Calculated properties

Crystal  Symmetry  Functional  Reflectance contrast between polarisations at 555 nm [points]
Zr4InS8  #166  r2SCAN  10
Zr4MgN5  #12  r2SCAN  15
purple bronze Mo6TlO17  -  r2SCAN  2
Sc2MgS3  #139  r2SCAN  5
rock-salt scandium monosulfide  -  r2SCAN  0